Simulation summary

PBE0-D3(BJ) predicts that gaseous CdH2 has a r(Cd-H) between the central atom and the ligand of 1.678 angstrom, an intrinsic atomic orbital partial charge on the central cadmium of 0.99 e and an atoms-in-molecules (AIM) charge of the central Cd atom of 0.65 e.